## ZrNiB4 (No. 65)
r2SCAN results
net magnetic moment μ: 0.0 Bohr magnetons per atom